[PET-OMat-S (machine-learned potential)] Hg5STe4 (R3m): volume = 35 Å³ per atom
[HSE06@PBE] TlGaSeTe, 2D form: theoretical smallest direct gap = 1.999 eV